SevenNet-0 (machine-learned potential) predicts that a neutral Y vacancy (V_Y) in AgPdY2 [#123] (32-atom supercell, referenced to the pure elements) has a defect formation enthalpy ΔH_f of 1.2 eV.

DFT (PBEsol) predicts that the (001) surface of K2IrCl2Br4 [C2/m] (5.8 Å film) has a WF of 5.8 eV.

r2SCAN+rVV10 gives the (110) surface of TiRu2Al [P4/mmm] (8.5 Å film) (remark: doubtful: it includes the strain energy of another functional's geometry) a surface energy γ of 2.9 J/m2.

DFT (PBEsol) predicts that the (110) surface of Pb2SSe [I41/amd] (10.6 Å film) (remark: doubtful) has a WF of 4.4 eV.

rMS-RPBEl gives a sheet of Sb4S3Te3 [P2/m] (3 layers) a VBM depth below vacuum of 4.7 eV.

hybrid DFT (HSE06) gives the (110) surface of Sc2MoMn [P4mm] (8.5 Å film) (remark: doubtful: it includes the strain energy of another functional's geometry) a surface energy γ of 1.6 J/m2.

r2SCAN+SOC predicts that a (100)-oriented Zn2Rh2Ba surface [#139] (t_film = 4.5 Å) (remark: doubtful) has a density of electronic states g(E) within roughly 0.2 eV on either side of the Fermi level of 0.802 states/eV per atom.

DFT (r2SCAN) predicts that the (010) surface of Al2AsSb [Pmc21] (14.4 Å film) has a VBM depth below vacuum of 5.0 eV.

DFT (LDA) gives a (100)-oriented PbClI surface [#129] (t_film = 7.1 Å) a VBM depth below vacuum of 6.5 eV.

rMS-RPBEl predicts that a substitutional Hg impurity at the Cu site (Hg_Cu) in CuBS2 [#122] (on 1 of 8 sublattice sites) (remark: doubtful: it includes the strain energy of another functional's geometry) has a substitution energy E_sub of 3.1 eV.

DFT (PBEsol) predicts that a film with its surfaces parallel to the (010) planes of PdMnTe4 (thickness ≈ 8 Å, indexed as {11-20} in the underlying hexagonal cell, Ni substituted for the outermost Mn) has a WF of 4.8 eV.

HISS predicts that a (110)-oriented Ir5W4Mg surface [#123] (t_film = 3.9 Å) has a calculated electronic band gap of 0.0 eV.

DFT (PBEsol) predicts that the (11-20) surface of CsLiHgF6 [P312] (8.2 Å film) (remark: doubtful: the cells may differ in a second way, such as a distortion that only some of them made, so their differences needn't come from the stated change) has a VBM depth below vacuum of 7.5 eV.

DFT (PBEsol) predicts that a substitutional P impurity at the N site (P_N) (site 1 of 2) in In3BN4 [#186] (on 1 of 16 sublattice sites) has a substitution energy E_sub of 1.2 eV.

DFT (PBEsol) gives MoTa8 [#139] a lowest optical-branch frequency at the BZ center (negative for an imaginary mode) of 82.74 cm^-1.

HSE06+D3 predicts that Sn2Se3Te [#6] has a calculated direct gap E_g,dir of 0.670 eV.